Computed values

## monoclinic Cu$_3$ScAl$_2$O$_6$ (#12)
optB88-vdW results
remark: doubtful: it includes the strain energy of another functional's geometry
mixing enthalpy with respect to R-3m CuAlO$_2$ and R-3m CuScO$_2$: 29.05 meV per atom